- (111) beta-Mg2Si surface, 14.6 Å thick: MACE-MPA-0 (machine-learned potential) surface energy 0.7 J/m2
- (100) LaPt2Si2 surface (P4/nmm, #129), 4.3 Å thick: PET-OMat-S (machine-learned potential) surface energy 1.1 J/m2
- (100) FeB-type ZrSi surface, 10.5 Å thick: PBE surface energy 2.3 J/m2
- (10-10) wurtzite MgTe surface, 11.9 Å thick: SCAN (remark: doubtful: it includes the strain energy of another functional's geometry) surface energy 0.4 J/m2
- (010) Zn2SiO4 surface (Pbam, #55), 4.7 Å thick: MACE-MPA-0 (machine-learned potential) surface energy 0.9 J/m2
- (11-20) PdAu surface (R-3m, #166), 8.4 Å thick: LDA surface energy 1.9 J/m2
- (110) zinc-blende AlN surface, 9.3 Å thick: RPBE (remark: doubtful: it includes the strain energy of another functional's geometry) surface energy 2.3 J/m2
- (100) TaMo surface (Cmmm, #65), 6.5 Å thick: PBE surface energy 3.3 J/m2
- LiYNCl (R3m), (11-20) surface, 7.0 Å film: WC (remark: doubtful: it includes the strain energy of another functional's geometry) surface energy 1.1 J/m2
- CaCuP (P63/mmc), (11-20) surface, 8.1 Å film: SCAN (remark: doubtful: it includes the strain energy of another functional's geometry) surface energy 1.2 J/m2
- (11-20) ordered PbSe0.5Te0.5 surface (R-3m, #166), 8.9 Å thick: PBE (remark: doubtful: it includes the strain energy of another functional's geometry) surface energy 0.2 J/m2
- (110) chalcopyrite LiInSe2 surface, 8.4 Å thick: revTPSS (remark: doubtful: it includes the strain energy of another functional's geometry) surface energy 0.4 J/m2
- (001) monoclinic AlNbO4 surface (C2/m, #12), 12.4 Å thick: PBE surface energy 0.7 J/m2
- (10-10) Al6As5P surface (P31m, #157), 6.0 Å thick: AM05 (remark: doubtful: it includes the strain energy of another functional's geometry) surface energy 0.7 J/m2
- (010) CdMnZnTe3 surface (Imm2, #44), 6.6 Å thick: PBEsol surface energy 0.4 J/m2
- Li3Ga2 (R-3m), (0001) surface, 4.6 Å film: revPBE surface energy 0.7 J/m2
- HfPdSi (Pnma), (001) surface, 3.8 Å film: PBE (remark: doubtful: it includes the strain energy of another functional's geometry) surface energy 2.2 J/m2
- (0001) α-Ti surface, 18.6 Å thick: PET-OMat-S (machine-learned potential) surface energy 1.7 J/m2; vs experiment: Ti (P63/mmc): mean surface energy 1.7 J/m²
- (10-10) hexagonal InGaO3 surface, 8.6 Å thick: PBEsol surface energy 1.0 J/m2
- B2 PdAl (Pm-3m), (110) surface, 8.6 Å film: SevenNet-0 (machine-learned potential) surface energy 1.0 J/m2
- Zr3C2N (P6322), (10-10) surface, 14.6 Å film: PBEsol surface energy 3.0 J/m2
- (001) monoclinic ZrO2 surface, 7.8 Å thick: SevenNet-0 (machine-learned potential) surface energy 1.2 J/m2; vs experiment: ZrO2 (monoclinic, P21/c): mean surface energy 1.9 J/m² (surface enthalpy, derived from calorimetric data)
- (100) C54 TiSi2 surface (Fddd, #70), 8.4 Å thick: PBE surface energy 2.1 J/m2
- (100) ordered Ga0.8Al0.2P surface (Imm2, #44), 5.8 Å thick: PET-MAD-S 1.6 (machine-learned potential) surface energy 1.0 J/m2